Q: What does RPBE on rescaled rev-vdW-DF2 geometries give for P in a subsurface interstitial site of stepped Ru(10-15) (1.0 P atoms/nm², most stable site 2.15 to 4.3 Å deep) (remark: the same calculation in rev-vdW-DF2 missed its lab check on pure metals; metastable, as a structure with a displaced host atom lies over 1 eV lower)?
A: The absorption energy of P relative to PH3(g) − 3/2 H2(g) (negative = exothermic) is 3.40 eV and the energy relative to the P adatom is 5.87 eV.